DFT results

Fe1 Ga3 Pt2 U3 [No. 174] by PET-OMat-S (machine-learned potential) => G$_{VRH}$ 53.45 GPa, Hill Young's modulus E$_{H}$ 140.1 GPa, highest zone-center phonon frequency of the computed cell 215.8 cm^-1, formation energy referenced to the P$\bar{6}$2m phases of UPtGa and UFeGa -26.12 meV atom⁻¹, Poisson's ratio (Voigt–Reuss–Hill average) 0.311, longitudinal sound speed in the polycrystalline material 3.769 km/s
AgYS$_{2}$ [P$\bar{4}$2$_{1}$m, No. 113], (001) surface plane, 16.3-Å-thick slab by HISS => theoretical E$_{g}$ 2.93 eV
ordered Al$_{2}$Ge$_{0.5}$Si$_{0.5}$O$_{5}$ [Amm2, No. 38], H$_{i}^{0}$, 48 atoms/cell by HSE06 => theoretical largest spacing between adjacent energy levels near the Fermi level 5.303 eV, theoretical HOMO-LUMO energy gap ΔE$_{HL}$ 0.000 eV
SrZrO$_{3}$ (strontium zirconium trioxide) [C2/m, No. 12], Zr$_{i}^{0}$, 40 atoms/cell by PBEsol (remark: doubtful: the moment doesn't fit the electron count, so bands are partly filled on this k-mesh) => total spin moment m$_{s}$ of the cell 0.906 Bohr magnetons, maximum local spin moment 0.218 Bohr magnetons
Zr$_{3}$Se$_{2}$ [I4/mmm, No. 139], (100) surface plane, 3.7-Å-thick slab by r2SCAN => mean density of states in a window of roughly ±0.2 eV centred on E$_{F}$ 1.558 states/eV per atom
MgSb$_{2}$F$_{8}$ [C2/m, No. 12], 2D slab, 1-layer-thick film by PBEsol+D3(BJ) => theoretical smallest direct gap 5.454 eV
Mn$_{3}$NaO$_{6}$ [C2/m, No. 12], (010) surface plane, 16.9-Å-thick slab by SOGGA => maximum local spin moment 3.539 Bohr magnetons
ordered AuAl$_{0.5}$Ga$_{0.5}$GeSe$_{4}$ [C2, No. 5] by HSE06 => heat of formation -0.45 eV per atom